Simulation summary

Calculations on B on Mg's site next to B on Mg's site in MgO [Fm-3m] (in its lowest form at each charge) with DD-r²SCAN (remark: not checked against measurements) yield a transition level above valence band (0/-1) of 7.58 eV, a pressure coefficient of the transition level's height above the valence band (0/-1) of 49 meV/GPa and a pressure coefficient of the transition level's depth below the conduction band (0/-1) of 16 meV/GPa.
With r²SCAN on r²SCAN+rVV10 geometries, we obtain for a C atom (in C2H5; bonded to 3 H and C) of reacted GaEt3 (split into C4H10Ga (on Co and Si) and C2H5 (on Si)) on pristine CoSi2(111) terminated by a complete Si–Co–Si triple layer (adsorbate coverage of 0.91 per nm²) (remark: other products may be lower) a Bader charge of C (ground state) of 0.02 e, a Bader charge of C (with the core hole, counting its charge) of -1.12 e and an adsorbate's gain of Bader electrons with the core hole (which overstates the charge transfer) of 0.44.
With RPBE//rev-vdW-DF2, we obtain for the reaction SiH3* → SiH2* + H* on Si-terminated Mo3Si(110) (remark: not checked against measurements) a reaction energy (each species adsorbed separately) of 0.14 eV.
Calculations on the band of the rock of BH2 bonded to Ge and Si (mixed with the twist of BH2 bonded to Ge and Si; one mode per cell) at the reacting site after the step B2H6(g) → BH3* + BH3(g) (at the two atoms of one dimer (bare Si and bare Ge)) on Si(001)-(2×1) surface terminated with hydrogen except at the reaction site (computational cell 2.4 nm² in area) with rev-vdW-DF2 (remark: not checked against measurements; the product may have lower forms) yield an infrared intensity (per cell, field normal to the surface) of 0.0 km/mol.
With harmonic transition-state theory on rev-vdW-DF2, we obtain for the reaction Al(C2H5)(acac)* → Al(C2H5)* + acac* on Al-terminated RuAl(100) (acac: acetylacetonate) (remark: this method missed its lab check on barriers; only an estimate, as no saddle converged) a log10 of the forward rate constant in s⁻¹ (200 °C) of -8.7, a log10 of the forward rate constant in s⁻¹ (300 °C) of -4.4, a log10 of the forward rate constant in s⁻¹ (400 °C) of -1.3 and a log10 of the backward rate constant in s⁻¹ (300 °C, per site at unit coverages) of 11.2.
With PBEsol ΔSCF on r²SCAN+rVV10 geometries, we obtain for a C atom (bonded to 3 H and In; C-In 2.16 Å) of intact adsorbed (3-dimethylaminopropyl)dimethylindium on clean a-InGaZnO4 slab (adsorbate coverage of 0.86 per nm²) (remark: not checked against measurements; one small patch, and a learned potential made the glass; partly dissociated, with a bond stretched by over 18%; at best metastable, as a reacted form is lower) a core-level C 1s binding-energy shift (relative to C bonded to 3 H and In in gaseous InMe2(dmp)) of 1.26 eV.
With optB88-vdW//r²SCAN+rVV10, we obtain for tetrakis(dimethylamido)hafnium adsorbed on a full inhibitor layer of aniline (bound by aniline + OH* → C6H6N* + H2O; 4.5 per nm²), less one molecule per cell, on amorphous Al2O3 with 7.2 OH/nm² (1.11 nm² of surface per supercell) (remark: not checked against measurements; one patch of a glass that a learned potential made; the slab has a lower form) a molecular adsorption energy (negative if bound) of -1.00 eV.
With HISS, we obtain for Re_Si in β-Si3N4 (N↑ − N↓ equivalent to 1 μB at q = -4 and 2 μB at q = -5, higher-lying local minimum at q = -5) (remark: one charge is never the lowest (negative U); an unsure charge correction; such values missed their lab check) an emission width at 0 K (hole capture at charge -5) of 0.52 eV.
Calculations on bilayer α-In2Se3 with oppositely polarized layers (tetrahedral sides inward) in AcBbA BcCaB registry (under +2% biaxial strain, stacking listed bottom to top, anions in uppercase) with DFT-LDA (remark: not checked against measurements; a layer's own planes slip at some shifts, so it may keep its form only by symmetry) yield an interlayer spacing between the facing atomic planes of 2.838 Å, an electrostatic potential step (vacuum above minus below) of 0.3 mV, an interlayer shear mode of rigid layers of 14.0 cm-1, an interlayer breathing mode of rigid layers of 23.0 cm-1 and a mean electrostatic potential at the upper layer's atoms minus the lower's of -2.0 mV.
Calculations on Rh_Ti in tetragonal BaTiO3 with r²SCAN (remark: the perfect host is probably unstable at 0 K) yield a distance from the Rh atom to its nearest neighbour, O (charge +2) of 1.89 Å, a displacement of the Rh atom from the lattice site (charge +2) of 0.12 Å, a distance from the Rh atom to its nearest neighbour, O (charge +1) of 1.89 Å, a displacement of the Rh atom from the lattice site (charge +1) of 0.13 Å, a distance from the Rh atom to its nearest neighbour, O (charge 0) of 1.99 Å and a displacement of the Rh atom from the lattice site (charge 0) of 0.12 Å.
Calculations on Al_2 on clean monoclinic HfO2(-111) (lowest total energy among the structures sampled, no cluster-surface reaction) with GGA-PBEsol (remark: the same calculation in r2SCAN+rVV10 missed its lab check; rests on an intact structure that is metastable against reacting with the surface) yield a binding energy per atom against isolated adatoms (positive if bound) of 0.17 eV and an energy to detach one atom as an isolated adatom of 0.35 eV.
With CCSD(T)//ωB97X-D3(BJ), we obtain for the gas-phase dissociative electron attachment e⁻ + AgCl(CNMe) → AgCl⁻ + CNMe (CNMe: methyl isocyanide) (remark: not checked against measurements) a thermochemical threshold energy at 0 K of 0.16 eV.